Calculated properties

Q: What does RPBE+U give for TiIn₃O₆ (space group No. 146) (remark: doubtful: it includes the strain energy of another functional's geometry)?
A: The formation energy referenced to the R-3c phases of Ti₂O₃ and In₂O₃ is 18.50 meV/atom.